Computed values

At the r2SCAN+SOC level, V6WMo (P4/mmm) shows an electronic DOS in a window of about ±0.4 eV centered on the Fermi energy of 1.356 states/eV per atom. At the LDA (VWN) level, CsCl-type RuAl shows an electronic DOS in a window of about ±0.4 eV centered on the Fermi energy of 0.766 states/eV per atom. According to SCAN+rVV10, Hf4Zr8AgAu3 (I4/mmm) has an electronic DOS in a window of about ±0.4 eV centered on the Fermi energy of 0.828 states/eV per atom. At the r²SCAN level, Cu substituting for Fe in MnFe2Ni2 (R-3m) (1 in 14) shows an electronic DOS in a window of about ±0.4 eV centered on the Fermi energy of 0.714 states/eV per atom, a spin polarization around the Fermi energy of -57.84 %, a total spin magnetic moment of the cell of 73.67 μB and a largest on-site spin moment of 3.670 μB. According to mBEEF, a neutral missing W atom (Va_W) (site 3 of 3) in VWN2 (P3m1) (48-atom cell) has an electronic DOS in a window of about ±0.4 eV centered on the Fermi energy of 0.357 states/eV per atom. At the PBEsol level, CoTl2GeO6 (R3) shows an electronic DOS in a window of about ±0.4 eV centered on the Fermi energy of 0.351 states/eV per atom, a spin polarization around the Fermi energy of -84.25 % and a largest on-site spin moment of 2.576 μB. According to mBEEF, Pb on the Ti site (Pb_Ti) in hexagonal TiB2 (5.56% Pb) has an electronic DOS in a window of about ±0.4 eV centered on the Fermi energy of 0.174 states/eV per atom. According to HSE06, Ir substituting for Al (11-fold site) in Cu2Al3 (P-3m1) (1 in 18) has an electronic DOS in a window of about ±0.4 eV centered on the Fermi energy of 0.190 states/eV per atom. According to rMGGAC, vanadium on the W site (site 2 of 3) in Ta3W3C2N4 (P3m1) (8.33% V) has an electronic DOS in a window of about ±0.4 eV centered on the Fermi energy of 0.126 states/eV per atom. At the MS-B86bl level, AgCu3Al3 (R3m) shows an electronic DOS in a window of about ±0.4 eV centered on the Fermi energy of 0.290 states/eV per atom. According to HSE06, I on the Se site (I_Se) (next to 4 Cu) in ordered Cu2Te0.5Se2.5 (Pmmn) (1 in 20) has an electronic DOS in a window of about ±0.4 eV centered on the Fermi energy of 0.463 states/eV per atom. According to PBEsol, neutral antisite In on the Y sublattice (In_Y) (14-fold site) in Y6FeIn2 (P-62m) (27-atom cell) has an electronic DOS in a window of about ±0.4 eV centered on the Fermi energy of 1.153 states/eV per atom, a spin polarization around the Fermi energy of -1.89 %, a total spin magnetic moment of the cell of 0.343 μB and a largest on-site spin moment of 0.698 μB. At the r2SCAN-L level, Bi on the Hf site (Bi_Hf) in HfZrTiTe6 (P3m1) (1 in 4) shows an electronic DOS in a window of about ±0.4 eV centered on the Fermi energy of 0.403 states/eV per atom. At the r²SCAN level, Ti on the vanadium site (Ti_V) in YV4Fe8 (I4/mmm) (1 in 8) (remark: doubtful) shows an electronic DOS in a window of about ±0.4 eV centered on the Fermi energy of 0.753 states/eV per atom, a spin polarization around the Fermi energy of -2.79 %, a total spin magnetic moment of the cell of 20.67 μB and a largest on-site spin moment of 2.285 μB. At the BEEF-vdW level, Pb on the In site (Pb_In) in Sc4InSe6 (P2_1/m) (1 in 4) shows an electronic DOS in a window of about ±0.4 eV centered on the Fermi energy of 0.357 states/eV per atom. At the BEEF-vdW level, Pd4CuIn (C2/m) shows an electronic DOS in a window of about ±0.4 eV centered on the Fermi energy of 0.515 states/eV per atom. According to r²SCAN, Au on the Hf site (Au_Hf) (15-fold site) in Hf5Ge3 (P6_3/mcm) (1 in 20) has an electronic DOS in a window of about ±0.4 eV centered on the Fermi energy of 0.457 states/eV per atom. At the optPBE-vdW level, Pt9Sn2Bi (P4/mmm) shows an electronic DOS in a window of about ±0.4 eV centered on the Fermi energy of 0.508 states/eV per atom. At the AM05 level, a neutral missing W atom (v_W) (site 1 of 2) in TiNbW4N6 (Pmm2) (48-atom cell) shows an electronic DOS in a window of about ±0.4 eV centered on the Fermi energy of 0.312 states/eV per atom. According to r²SCAN, Ca4ZnCu5Al2 (Amm2) has an electronic DOS in a window of about ±0.4 eV centered on the Fermi energy of 0.443 states/eV per atom, an arithmetic mean of the Voigt and Reuss shear moduli of 37.75 GPa, a VRH Young's modulus of 94.88 GPa, a mixing energy relative to Ca2Zn3Al and Ca2Cu3Al in the P63/mmc structure of -3.496 meV atom⁻¹, a Poisson's ratio from the Hill-averaged bulk and shear moduli of 0.257 and a longitudinal sound velocity vl (polycrystalline) of 5.055 km/s. At the mBEEF level, a neutral Si vacancy in TiIrSi (Pnma) (24-atom cell) (remark: doubtful: the average over energy may be far from the value at the Fermi level itself, and can even change the other way) shows an electronic DOS in a window of about ±0.4 eV centered on the Fermi energy of 0.574 states/eV per atom. According to HSE06, Zn on the Al site (Zn_Al) (8-fold site) in Y3ScAl4 (P4/mmm) (1 in 16) has an electronic DOS in a window of about ±0.4 eV centered on the Fermi energy of 0.340 states/eV per atom. At the BLYP level, Si substituting for Ga in LaRh2GaGe (I4mm) (1 in 5) shows an electronic DOS in a window of about ±0.4 eV centered on the Fermi energy of 0.534 states/eV per atom. According to r2SCAN-L, CaNbIr2Zn (F222) has an electronic DOS in a window of about ±0.4 eV centered on the Fermi energy of 0.533 states/eV per atom. At the HSE06 level, a neutral interstitial N atom (N_i) in LaPd4P2 (P4_2/mnm) (28-atom cell) shows an electronic DOS in a window of about ±0.4 eV centered on the Fermi energy of 0.416 states/eV per atom. At the PBEsol level, Ir2ZnAl (P4/mmm) shows an electronic DOS in a window of about ±0.4 eV centered on the Fermi energy of 0.358 states/eV per atom, an arithmetic mean of the Voigt and Reuss shear moduli of 120.6 GPa, a VRH Young's modulus of 310.9 GPa, an elastic modulus C11 of 419.4 GPa, an elastic modulus C12 of 136.5 GPa and an elastic modulus C13 of 178.9 GPa. According to optB88-vdW, ZrTaSn2S8 (P2/m) has an electronic DOS in a window of about ±0.4 eV centered on the Fermi energy of 0.253 states/eV per atom. According to HISS, Bi substituting for Sn (site 5 of 5) in Sn5Ge3Si4 (Pm) (1 in 10) has an electronic DOS in a window of about ±0.4 eV centered on the Fermi energy of 0.159 states/eV per atom. At the LDA level, Ge on the Bi site (Ge_Bi) in NaBi2 (Fd-3m) (1 in 16) (remark: doubtful) shows an electronic DOS in a window of about ±0.4 eV centered on the Fermi energy of 0.271 states/eV per atom. According to HSE06, Rh14CuAl (P4/mmm) has an electronic DOS in a window of about ±0.4 eV centered on the Fermi energy of 0.819 states/eV per atom. At the TM level, Mg3Ir2ZnSi2 (P3m1) shows an electronic DOS in a window of about ±0.4 eV centered on the Fermi energy of 0.254 states/eV per atom. According to r²SCAN, a neutral missing Hf atom (v_Hf) in Hf6C (P-31m) (28-atom cell) has an electronic DOS in a window of about ±0.4 eV centered on the Fermi energy of 0.779 states/eV per atom.